Simulation summary

crystal & case & functional & remark & result \\
\hline
amorphous gallium-zinc oxide (1:2 Ga:Zn) & O atom (bonded to 4 Zn; 2.89 Å from the defect) at an O vacancy holding two H (charge +2; as one H on metal and a hydroxyl; the missing O was bonded to 1 Ga and 3 Zn; nearest metals Zn at 1.7 Å, Zn at 2.0 Å, Zn at 2.9 Å, Ga at 3.0 Å and Zn at 3.1 Å) & HSE06 on r2SCAN geometries & such values missed their lab check; a learned potential made the glass; includes a lasting rearrangement of the glass & ¹⁷O NMR quadrupolar coupling parameter C_Q 2.18 MHz \\
amorphous mixed oxide of indium, gallium and zinc in the atomic proportions 5:1:3 & O atom (bonded to 4 In at 2.11 to 2.49 Å), non-defective cell, melt-quench realization 5 & r2SCAN with semicore states & such values missed their lab check; a learned potential made the glass; the sign means little, as η is near 1 & ¹⁷O NMR quadrupolar coupling parameter C_Q -0.84 MHz \\
amorphous indium-gallium oxide (1:1 In:Ga) & O atom (bonded to 3 In and 1 Ga; 2.49 Å from the defect) at an O vacancy holding one H (charge -1; as H on metal; the missing O was bonded to 3 In and 1 Ga; nearest metals In at 1.6 Å, Ga at 1.7 Å, In at 2.4 Å, In at 2.4 Å and Ga at 3.6 Å) & LAK on r2SCAN geometries & such values missed their lab check; a learned potential made the glass; metals trap two of the electrons, and in HSE06 such forms are almost never as stable as charge +1; the sign means little, as η is near 1 & ¹⁷O NMR quadrupolar coupling parameter C_Q -3.19 MHz \\
amorphous gallium-zinc oxide (5:1 Ga:Zn) & O atom (bonded to 2 Ga and 1 Zn; 3.01 Å from the defect) at an O vacancy (charge +2; the missing O was bonded to 2 Ga and 1 Zn; nearest metals Ga at 1.8 Å, Zn at 2.4 Å, Ga at 2.5 Å, Ga at 3.2 Å and Ga at 3.5 Å) & r2SCAN & such values missed their lab check; a learned potential made the glass & ¹⁷O NMR quadrupolar coupling parameter C_Q -5.72 MHz; asymmetry η$_Q$ of the quadrupole coupling tensor 0.83 \\
amorphous indium-gallium oxide (1:5 In:Ga) & O atom (bonded to 1 In and 2 Ga at 1.88 to 2.07 Å), non-defective cell, melt-quench realization 8 & LAK on r2SCAN geometries & such values missed their lab check; a learned potential made the glass & ¹⁷O NMR quadrupolar coupling parameter C_Q 3.82 MHz \\
amorphous gallium-zinc oxide (2:1 Ga:Zn) & O atom (bonded to 2 Ga and 1 Zn at 1.82 to 2.01 Å) (the lower in coupling of 2 such), non-defective cell, melt-quench realization 7 & r2SCAN with semicore states & such values missed their lab check; a learned potential made the glass & ¹⁷O NMR quadrupolar coupling parameter C_Q -3.71 MHz \\
amorphous In2O3 & O atom (bonded to 4 In at 2.14 to 2.20 Å), defect-free, quenched sample 6 & r2SCAN with semicore states & such values missed their lab check; a learned potential made the glass & ¹⁷O NMR quadrupolar coupling parameter C_Q 1.43 MHz \\
amorphous mixed oxide of indium, gallium and zinc in the atomic proportions 1:3:2 & O atom (bonded to 2 In and 2 Zn; 2.60 Å from the defect) at interstitial H (charge +1; as a hydroxyl; nearest metals Ga at 2.4 Å, In at 2.5 Å, In at 2.5 Å, Zn at 2.7 Å and Ga at 2.9 Å) & HSE06 on r2SCAN geometries & such values missed their lab check; a learned potential made the glass & ¹⁷O NMR quadrupolar coupling parameter C_Q 2.24 MHz \\
amorphous In-Zn oxide (In:Zn = 2:1) & O atom (bonded to 3 In and 1 Zn; 2.82 Å from the defect) at an O vacancy (charge +2; the missing O was bonded to 3 In and 1 Zn; nearest metals In at 2.0 Å, Zn at 2.4 Å, In at 2.5 Å, In at 2.6 Å and Zn at 3.2 Å) & LAK on r2SCAN geometries & such values missed their lab check; a learned potential made the glass & ¹⁷O NMR quadrupolar coupling parameter C_Q -1.64 MHz \\
amorphous In-Ga-Zn oxide (In:Ga:Zn = 2:3:1) & O atom (bonded to 2 In and 2 Ga; 3.11 Å from the defect) at an O vacancy (charge 0; the missing O was bonded to 2 Ga and 1 Zn; nearest metals Ga at 1.6 Å, Ga at 1.7 Å, Zn at 2.7 Å, Ga at 3.4 Å and Zn at 3.5 Å) & r2SCAN & such values missed their lab check; a learned potential made the glass & ¹⁷O NMR quadrupolar coupling parameter C_Q 3.71 MHz; asymmetry η$_Q$ of the quadrupole coupling tensor 0.67 \\
amorphous InGaZnO4 & O atom (bonded to 3 Ga and 1 Zn; 2.43 Å from the defect) at an O vacancy holding one H (charge -1; as H on metal; the missing O was bonded to 2 In and 1 Zn; nearest metals In at 1.8 Å, In at 1.9 Å, Zn at 2.2 Å, Ga at 2.8 Å and Ga at 3.0 Å) & HSE06 on r2SCAN geometries & such values missed their lab check; a learned potential made the glass; the structure isn't a minimum in HSE06; it may ionize in a larger cell; metals trap two of the electrons, and in HSE06 such forms are almost never as stable as charge +1 & ¹⁷O NMR quadrupolar coupling parameter C_Q 3.69 MHz \\
amorphous indium-zinc oxide (1:2 In:Zn) & O atom (bonded to 1 In and 4 Zn; 3.13 Å from the defect) at an O vacancy (charge 0; the missing O was bonded to 2 In and 2 Zn; nearest metals Zn at 1.7 Å, In at 2.1 Å, In at 2.1 Å, Zn at 2.7 Å and Zn at 3.3 Å) & r2SCAN & such values missed their lab check; a learned potential made the glass; it may ionize in a larger cell; the sign means little, as η is near 1 & ¹⁷O NMR quadrupolar coupling parameter C_Q -1.69 MHz; asymmetry η$_Q$ of the quadrupole coupling tensor 0.94 \\
amorphous indium-gallium oxide (2:1 In:Ga) & O atom (bonded to 3 In at 2.04 to 2.05 Å), non-defective cell, melt-quench realization 7 & r2SCAN with semicore states & such values missed their lab check; a learned potential made the glass & ¹⁷O NMR quadrupolar coupling parameter C_Q 5.40 MHz \\
amorphous Ga-Zn oxide (Ga:Zn = 1:1) & O atom (bonded to 2 Ga and 1 Zn; 2.82 Å from the defect) at an O vacancy holding one H (charge +1; as H on metal; the missing O was bonded to 1 Ga and 3 Zn; nearest metals Zn at 2.0 Å, Zn at 2.0 Å, Ga at 2.1 Å, Zn at 2.1 Å and Ga at 3.2 Å) & LAK on r2SCAN geometries & such values missed their lab check; a learned potential made the glass & ¹⁷O NMR quadrupolar coupling parameter C_Q 5.10 MHz \\
amorphous indium-zinc oxide (1:5 In:Zn) & O atom (bonded to 4 Zn; 3.48 Å from the defect) at an O vacancy holding one H (charge +1; as H on metal; the missing O was bonded to 4 Zn; nearest metals Zn at 1.9 Å, Zn at 2.0 Å, Zn at 2.1 Å, Zn at 3.1 Å and Zn at 3.1 Å) & HSE06 on r2SCAN geometries & such values missed their lab check; a learned potential made the glass & ¹⁷O NMR quadrupolar coupling parameter C_Q 1.58 MHz \\
amorphous mixed oxide of indium, gallium and zinc in the atomic proportions 1:4:1 & O atom (bonded to 1 In and 2 Ga; 2.69 Å from the defect) at an O vacancy holding one H (charge -1; as H on metal; the missing O was bonded to 3 Ga and 1 Zn; nearest metals Ga at 1.5 Å, Ga at 1.8 Å, Zn at 2.2 Å, Ga at 2.4 Å and Zn at 3.4 Å) & r2SCAN & such values missed their lab check; a learned potential made the glass; it may ionize in a larger cell; metals trap two of the electrons, and in HSE06 such forms are almost never as stable as charge +1 & ¹⁷O NMR quadrupolar coupling parameter C_Q 3.76 MHz; asymmetry η$_Q$ of the quadrupole coupling tensor 0.87 \\
amorphous mixed oxide of indium, gallium and zinc in the atomic proportions 2:1:3 & O atom (bonded to 1 In, 1 Ga and 1 Zn; 3.85 Å from the defect) at interstitial H (charge +1; as a hydroxyl; nearest metals Ga at 2.2 Å, Zn at 2.4 Å, Zn at 2.6 Å, Ga at 2.9 Å and In at 2.9 Å) & LAK on r2SCAN geometries & such values missed their lab check; a learned potential made the glass & ¹⁷O NMR quadrupolar coupling parameter C_Q 5.57 MHz \\
amorphous indium-zinc oxide (1:1 In:Zn) & O atom (bonded to 3 In and 1 Zn; 2.89 Å from the defect) at an O vacancy holding two H (charge 0; as two H on metals; the missing O was bonded to 2 In and 2 Zn; nearest metals Zn at 2.0 Å, In at 2.1 Å, Zn at 2.5 Å, In at 2.7 Å and In at 3.4 Å) & LAK on r2SCAN geometries & such values missed their lab check; a learned potential made the glass; the structure isn't a minimum in HSE06; the sign means little, as η is near 1 & ¹⁷O NMR quadrupolar coupling parameter C_Q -2.01 MHz \\
amorphous In-Ga-Zn oxide (In:Ga:Zn = 3:1:1) & O atom (bonded to 3 In and 1 Ga; to 2 In and 1 Ga without the defect; 1.89 Å from the defect) at an O vacancy holding one H (charge -1; as H on metal; the missing O was bonded to 2 In and 1 Ga; nearest metals In at 2.0 Å, Ga at 2.2 Å, In at 2.3 Å, In at 3.4 Å and Ga at 3.6 Å) & r2SCAN & such values missed their lab check; a learned potential made the glass; metals trap two of the electrons, and in HSE06 such forms are almost never as stable as charge +1 & ¹⁷O NMR quadrupolar coupling parameter C_Q -3.21 MHz; asymmetry η$_Q$ of the quadrupole coupling tensor 0.83 \\
amorphous In-Ga-Zn oxide (In:Ga:Zn = 3:2:1) & O atom (bonded to 1 In and 2 Ga at 1.86 to 2.21 Å), defect-free, quenched sample 4 & r2SCAN with semicore states & such values missed their lab check; a learned potential made the glass & ¹⁷O NMR quadrupolar coupling parameter C_Q 5.19 MHz \\
amorphous mixed oxide of indium, gallium and zinc in the atomic proportions 5:1:6 & O atom (bonded to 1 In and 3 Zn; 2.96 Å from the defect) at an O vacancy with one H 3.7 Å away (charge -1; as H on metal; the missing O was bonded to 2 In and 2 Zn; the metals nearest to the vacant site are Zn at 1.8 Å, In at 2.0 Å, Zn at 2.3 Å, In at 2.7 Å and In at 3.4 Å) & HSE06 on r2SCAN geometries & such values missed their lab check; a learned potential made the glass; it may ionize in a larger cell; metals trap two of the electrons, and in HSE06 such forms are almost never as stable as charge +1; the sign means little, as η is near 1 & ¹⁷O NMR quadrupolar coupling parameter C_Q -2.54 MHz \\
amorphous mixed oxide of indium, gallium and zinc in the atomic proportions 2:1:2 & O atom (bonded to 3 In and 1 Zn; 3.00 Å from the defect) at an O vacancy (charge +2; the missing O was bonded to 1 In, 1 Ga and 2 Zn; nearest metals Ga at 2.1 Å, Zn at 2.4 Å, In at 2.6 Å, Zn at 2.8 Å and In at 3.1 Å) & r2SCAN & such values missed their lab check; a learned potential made the glass; includes a lasting rearrangement of the glass & ¹⁷O NMR quadrupolar coupling parameter C_Q 3.79 MHz; asymmetry η$_Q$ of the quadrupole coupling tensor 0.47 \\
amorphous indium-gallium oxide (1:2 In:Ga) & O atom (neighbours Ga at 1.80 Å (which has 4 O), Ga at 1.90 Å (4 O), In at 2.20 Å (5 O); 2.41 Å from the defect) at interstitial H (charge -1; as H on metal; nearest metals Ga at 1.7 Å, In at 1.9 Å, In at 2.4 Å, Ga at 2.9 Å and Ga at 3.4 Å) & HSE06 on r2SCAN geometries & such values missed their lab check; a learned potential made the glass; usually not the lowest form at this charge & ¹⁷O NMR quadrupolar coupling parameter C_Q 3.49 MHz; asymmetry η$_Q$ of the quadrupole coupling tensor 0.73 \\
amorphous In-Ga-Zn oxide (In:Ga:Zn = 3:1:2) & O atom (bonded to 1 In, 1 Ga and 1 Zn; 2.69 Å from the defect) at an O vacancy holding one H (charge -1; as H on metal; the missing O was bonded to 3 In and 1 Ga; nearest metals In at 2.0 Å, Ga at 2.1 Å, In at 2.2 Å, In at 2.2 Å and Zn at 3.3 Å) & r2SCAN & such values missed their lab check; a learned potential made the glass; it may ionize in a larger cell; metals trap two of the electrons, and in HSE06 such forms are almost never as stable as charge +1 & ¹⁷O NMR quadrupolar coupling parameter C_Q 3.98 MHz; asymmetry η$_Q$ of the quadrupole coupling tensor 0.25 \\